Calculated properties

compound & symmetry & theory & volume [Å³/atom] \\
\hline
CdNi$_{3}$O$_{4}$ & Pm$\bar{3}$n & r²SCAN & 10 \\